Simulation summary

r2SCAN+U+rVV10 gives triclinic TlCu2SnCl8 in P-1, triclinic a band centre from the valence band top (filled shells, Sn 5s) of -8.91 eV, an electrons per atom (filled shells, Sn 5p) of 1.8, an electrons per atom (filled shells, Cl 3p) of 5.4 and a band centre from the valence band top (filled shells, Cl 3p) of -2.80 eV.